[optB86b-vdW] parallel heterobilayer of MgCl2 on PtSe2 in the stacking midway between AbC AbC and AbC BcA, sites labeled bottom to top, uppercase for anions and lowercase for cations, strained to the same lattice parameter (remark: not checked against measurements; sensitive to the choice of valence shells): E_rel (reference: AbC AbC stacking) = 11.42 meV per unit cell, vertical separation between the closest atomic planes of neighboring layers = 3.269 Å
[optB86b-vdW] parallel bilayer of CdI2-type ZnCl2 in AbC CaB stacking, site letters run upward through the stack, cations lowercase and anions uppercase (remark: not checked against measurements): E_rel (reference: AbC AbC stacking) = 50.19 meV per unit cell, vertical separation between the closest atomic planes of neighboring layers = 3.579 Å
[rev-vdW-DF2] SnSSe/ZrSe2 heterobilayer (top/bottom) in AbC/CaB stacking, upper layer Se-Sn-S bottom to top, sites labeled bottom to top, uppercase for anions and lowercase for cations, strained to the same lattice parameter (remark: not checked against measurements; sensitive to the choice of valence shells): E_rel (reference: AbC AbC stacking) = 87.30 meV per unit cell, vertical separation between the closest atomic planes of neighboring layers = 3.635 Å
[HSE06-D3(BJ) on r2SCAN+rVV10 geometries] a bilayer of BiTeI (Te-Bi-I from the bottom) midway between AbC AbC and AbC BcA stacking, sites lettered from the bottom, anions in capitals (remark: not checked against measurements; sensitive to the layer spacing, which this method didn't relax): E_rel (reference: AbC AbC stacking) = 41.38 meV per unit cell
[HSE06-D3(BJ) on r2SCAN+rVV10 geometries] SnSSe on SnSe2 with the Se plane at the interface (Se-Sn-S upward), AbC BcA stacking, sites labeled bottom to top, uppercase for anions and lowercase for cations, strained to the same lattice parameter (remark: not checked against measurements; sensitive to the layer spacing, which this method didn't relax): E_rel (reference: AbC AbC stacking) = 24.37 meV per unit cell
[LDA] a bilayer of HfSSe (S-Hf-Se from the bottom) midway between AbC AbC and AbC BcA stacking, sites lettered from the bottom, anions in capitals (remark: not checked against measurements): E_rel (reference: AbC AbC stacking) = 33.36 meV per unit cell, vertical separation between the closest atomic planes of neighboring layers = 3.023 Å, potential step (top vacuum minus bottom vacuum) = -108.3 mV
[r2SCAN+rVV10] a bilayer of HfSSe (S-Hf-Se from the bottom) on ZrS2 with its upper layer shifted 7/12 of the cell's long diagonal from AbC CaB stacking, sites lettered from the bottom, anions in capitals, strained to a common lattice, AbC AbC is at 1/3 (remark: not checked against measurements): E_rel (reference: AbC AbC stacking) = 24.27 meV per unit cell, vertical separation between the closest atomic planes of neighboring layers = 3.171 Å, potential step (top vacuum minus bottom vacuum) = -34.0 mV
[r2SCAN+rVV10] parallel bilayer of CdI2-type ZnBr2 on HfSe2 midway between AbC AbC and AbC BcA stacking, sites labeled bottom to top, uppercase for anions and lowercase for cations, strained to the same lattice parameter (remark: not checked against measurements): E_rel (reference: AbC AbC stacking) = 16.19 meV per unit cell, vertical separation between the closest atomic planes of neighboring layers = 3.343 Å, potential step (top vacuum minus bottom vacuum) = 75.3 mV
[LDA] a bilayer of ZrSSe (Se-Zr-S from the bottom) on PtSe2 in AbC CaB stacking, sites lettered from the bottom, anions in capitals, strained to a common lattice (remark: not checked against measurements; rough, as the gap is nearly or fully closed): E_rel (reference: AbC AbC stacking) = 118.54 meV per unit cell, vertical separation between the closest atomic planes of neighboring layers = 3.540 Å, potential step (top vacuum minus bottom vacuum) = -124.1 mV
[r2SCAN+rVV10] parallel bilayer of CdI2-type ZnBr2 on ZrSe2 with its upper layer shifted 1/6 of the cell's long diagonal from AbC CaB stacking, upper-case anion and lower-case cation sites, lettered from below, strained to a common lattice, AbC AbC located at 1/3 (remark: not checked against measurements): E_rel (reference: AbC AbC stacking) = 42.02 meV per unit cell, vertical separation between the closest atomic planes of neighboring layers = 3.540 Å, potential step (top vacuum minus bottom vacuum) = 112.8 mV
[LDA] PtSSe on HfS2 with the Se plane at the interface (Se-Pt-S upward), AbC BcA stacking, sites labeled bottom to top, uppercase for anions and lowercase for cations, strained to the same lattice parameter (remark: not checked against measurements): E_rel (reference: AbC AbC stacking) = 26.05 meV per unit cell, vertical separation between the closest atomic planes of neighboring layers = 2.972 Å, potential step (top vacuum minus bottom vacuum) = -600.9 mV, frequency of the shearing vibration between rigid layers = 12.2 cm⁻¹, rigid-layer LBM frequency = 29.7 cm⁻¹
[optB86b-vdW] bilayer van der Waals heterostructure of MgCl2 on ZrS2 with parallel AbC BcA stacking, sites labeled bottom to top, uppercase for anions and lowercase for cations, strained to the same lattice parameter (remark: not checked against measurements): E_rel (reference: AbC AbC stacking) = 9.73 meV per unit cell, vertical separation between the closest atomic planes of neighboring layers = 3.113 Å, potential step (top vacuum minus bottom vacuum) = 66.2 mV, frequency of the shearing vibration between rigid layers = 16.3 cm⁻¹, rigid-layer LBM frequency = 41.2 cm⁻¹
[r2SCAN+rVV10] parallel bilayer of CdI2-type CaCl2 with its upper layer shifted 5/6 of the cell's long diagonal from AbC CaB stacking, labels start at the bottom plane, capital letters mark anions, AbC AbC stacking sits at 1/3 (remark: not checked against measurements): E_rel (reference: AbC AbC stacking) = 36.86 meV per unit cell, vertical separation between the closest atomic planes of neighboring layers = 3.419 Å
[rev-vdW-DF2] a bilayer of SnSSe (S-Sn-Se from the bottom) on PtSe2 in AbC CaB stacking, sites lettered from the bottom, anions in capitals, strained to a common lattice (remark: not checked against measurements; sensitive to the choice of valence shells): E_rel (reference: AbC AbC stacking) = 117.17 meV per unit cell, vertical separation between the closest atomic planes of neighboring layers = 3.688 Å
[r2SCAN+rVV10] a bilayer of ZrSSe (Se-Zr-S from the bottom) on ZrSSe (S-Zr-Se from the bottom) with its upper layer shifted 5/12 of the cell's long diagonal from AbC CaB stacking, sites lettered from the bottom, anions in capitals, AbC AbC is at 1/3 (remark: not checked against measurements): E_rel (reference: AbC AbC stacking) = 12.95 meV per unit cell, vertical separation between the closest atomic planes of neighboring layers = 3.160 Å
[r2SCAN+rVV10] ZrSSe/HfSe2 heterobilayer (top/bottom) in AbC/CaB stacking, upper layer Se-Zr-S bottom to top, sites labeled bottom to top, uppercase for anions and lowercase for cations, strained to the same lattice parameter (remark: not checked against measurements): E_rel (reference: AbC AbC stacking) = 82.60 meV per unit cell, vertical separation between the closest atomic planes of neighboring layers = 3.725 Å, potential step (top vacuum minus bottom vacuum) = 48.9 mV
[optB86b-vdW] a parallel bilayer of CdI2-type ZnBr2 midway between AbC AbC and AbC BcA stacking, sites lettered from the bottom, anions in capitals (remark: not checked against measurements; sensitive to the choice of valence shells): E_rel (reference: AbC AbC stacking) = 12.60 meV per unit cell, vertical separation between the closest atomic planes of neighboring layers = 3.352 Å
[r2SCAN+rVV10] bilayer of BiTeCl (Te-Bi-Cl from the bottom) with its upper layer shifted 5/6 of the cell's long diagonal from AbC CaB stacking, labels start at the bottom plane, capital letters mark anions, AbC AbC stacking sits at 1/3 (remark: not checked against measurements): E_rel (reference: AbC AbC stacking) = 57.84 meV per unit cell, vertical separation between the closest atomic planes of neighboring layers = 3.565 Å, potential step (top vacuum minus bottom vacuum) = -1944.5 mV
[LDA] parallel bilayer of CdI2-type PbCl2 midway between AbC AbC and AbC BcA stacking, site letters run upward through the stack, cations lowercase and anions uppercase (remark: not checked against measurements): E_rel (reference: AbC AbC stacking) = 15.87 meV per unit cell, vertical separation between the closest atomic planes of neighboring layers = 2.762 Å